compound & space group & theory & formation energy [eV per atom] \\
\hline
Nb3Cr3Ge2 & R32 & PET-OMat-S (machine-learned potential) & -0.11 \\
Hg$_{5}$S$_{4}$SeTeZn & Pm & GAM & -0.06 \\